- gas-phase reaction [Zn(NH2)2]2 → 2 Zn(NH2)2: r²SCAN-D4//PBE0-D3(BJ) (remark: not checked against measurements) ΔH_diss(298 K) 136.8 kJ mol⁻¹
- gas-phase reaction [Mg(OEt)2]2 → 2 Mg(OEt)2: ωB97M-V//PBE0-D3(BJ) (remark: not checked against measurements) ΔH_diss(298 K) 282.8 kJ mol⁻¹, ΔG (298 K, 1 bar) 224 kJ mol⁻¹, ΔG (500 K, 1 bar) 182 kJ mol⁻¹, ΔG (700 K, 1 bar) 141 kJ mol⁻¹
- gas-phase reaction [GaMe2(SH)]2 → 2 GaMe2(SH): ωB97M-V//PBE0-D3(BJ) (remark: not checked against measurements) ΔH_diss(298 K) 118.2 kJ mol⁻¹, ΔG (298 K, 1 bar) 55 kJ mol⁻¹, ΔG (500 K, 1 bar) 12 kJ mol⁻¹, ΔG (700 K, 1 bar) -29 kJ mol⁻¹
- gas-phase reaction [PbEt2]2 → 2 PbEt2: r²SCAN-D4//PBE0-D3(BJ) (remark: not checked against measurements) ΔH_diss(298 K) 50.4 kJ mol⁻¹